Calculated properties

We ran HSE06 on interstitial H in Li6NBr3 [Ibca] and found that its transition level above valence band (+1/-1) is 2.55 eV and its transition level below conduction band (+1/-1) is 0.93 eV.
When a P dopant on a N site (P_N) in orthorhombic Ca4PdN2 [Cmcm, orthorhombic] is calculated with r2SCAN with HSE06 band edges, the transition level above valence band (+1/0) is 0.26 eV and the transition level below conduction band (+1/0) is 0.50 eV.
We ran DD-RSH-CAM on a Mg dopant on a Nd site (Mg_Nd) in Ruddlesden–Popper Nd2Ti2O5S2 (remark: further charges may be stable; 4f levels left out) and found that its transition level above valence band (0/-1) is 0.30 eV and its transition level below conduction band (0/-1) is 2.46 eV.
We ran DD-RSH-CAM on a Ba dopant on a Ga site (Ba_Ga) in zinc-blende GaAs and found that its transition level above valence band (+1/0) is 0.45 eV, its transition level below conduction band (+1/0) is 1.07 eV, its transition level above valence band (0/-1) is 0.75 eV and its transition level below conduction band (0/-1) is 0.78 eV.
We ran r2SCAN+rVV10 with HSE06 band edges on Sb on Sn's site in ZnSnSb2 [I-42d] and found that its transition level above valence band (+1/0) is 0.38 eV and its transition level below conduction band (+1/0) is 0.19 eV.
When a S-site vacancy (V_S) in orthorhombic BaCuScS3 [Cmcm, orthorhombic] (8f site at (0, 0.37, 0.55)) is calculated with r2SCAN with HSE06 band edges (remark: further charges may be stable), the transition level above valence band (+2/+1) is 1.14 eV, the transition level below conduction band (+2/+1) is 0.64 eV, the transition level above valence band (+1/0) is 1.33 eV and the transition level below conduction band (+1/0) is 0.44 eV.
We ran HSE06 on a La dopant on a Ca site (La_Ca) in rhombohedral Sr6CaZr(BO3)6 [R-3, rhombohedral] (remark: further charges may be stable) and found that its transition level above valence band (+1/0) is 5.18 eV and its transition level below conduction band (+1/0) is 0.90 eV.
When V vacancy in tetragonal scheelite BiVO4 [I41/a] is calculated with HSE06, the transition level above valence band (+2/-1) is 1.43 eV, the transition level below conduction band (+2/-1) is 1.86 eV, the transition level above valence band (-1/-5) is 1.57 eV and the transition level below conduction band (-1/-5) is 1.71 eV.
When a S-site vacancy (V_S) in hexagonal Dy3AgGeS7 [P63, hexagonal] (6c site (0.1, 0.58, 0.65)) is calculated with r2SCAN with HSE06 band edges (remark: further charges may be stable; 4f levels left out), the transition level above valence band (+2/0) is 0.92 eV and the transition level below conduction band (+2/0) is 2.01 eV.
When Sn on Sb's site in Sr5Al2Sb6 [Pnma] (site 4c at 0.5 0.25 0.91) is calculated with r2SCAN+rVV10 with HSE06 band edges, the transition level above valence band (0/-1) is 0.28 eV and the transition level below conduction band (0/-1) is 1.01 eV.
We ran r2SCAN with HSE06 band edges on a N dopant on an O site (N_O) in tetragonal SrLaGaO4 [I4mm, tetragonal] (Wyck. 4b, frac. coords. 0 0.5 0.15) (remark: further charges may be stable) and found that its transition level above valence band (+3/+2) is 1.23 eV, its transition level below conduction band (+3/+2) is 3.55 eV, its transition level above valence band (+2/0) is 1.55 eV, its transition level below conduction band (+2/0) is 3.23 eV, its transition level above valence band (0/-1) is 2.04 eV and its transition level below conduction band (0/-1) is 2.74 eV.
When P on Cr's site in SrCrO4 [I41/a] is calculated with DD-RSH-CAM (remark: further charges may be stable), the transition level above valence band (0/-1) is 2.65 eV and the transition level below conduction band (0/-1) is 3.02 eV.
We ran r2SCAN with HSE06 band edges on Li on Ca's site in Ca2Al2Sn2O9 [Pbcn] (remark: further charges may be stable) and found that its transition level above valence band (0/-1) is 1.66 eV and its transition level below conduction band (0/-1) is 3.17 eV.
When a S-site vacancy (V_S) in hexagonal Y3CuGeS7 [P63, hexagonal] (6c site (0.1, 0.58, 0.26)) is calculated with HSE06 (remark: further charges may be stable), the transition level above valence band (+2/0) is 0.85 eV and the transition level below conduction band (+2/0) is 2.01 eV.
When O on the F site (O_F) in orthorhombic YOF [Pnma, orthorhombic] is calculated with DD-RSH-CAM, the transition level above valence band (0/-1) is 3.04 eV and the transition level below conduction band (0/-1) is 5.47 eV.
When the vacancy-vacancy pair (V_Si–V_O) in tetragonal HfSiO4 [I41/amd, tetragonal] is calculated with PBE0 (remark: the host may rearrange around v_O–v_Si(+1); v_O–v_Si can rearrange into a lower defect), the transition level above valence band (+1/-2) is 2.93 eV.